Simulation summary

According to r2SCAN+rVV10, HBr on the fluorinated β-Ga2O3(010) surface carrying 2.9 terminal and 8.7 bridging F atoms per nm² (not dissociated, surface concentration 0.73E14 cm-2) (remark: the surface is metastable, as it has a lower form; at best metastable, as a reacted form is lower in r2SCAN+rVV10) has a shortest bond from adsorbate Br to surface Ga of 2.74 angstrom, a Br-H(ads)···F hydrogen bond length (shortest, H···F) of 1.69 angstrom and a largest adsorption-induced change in Br-H bond length of 0.044 angstrom.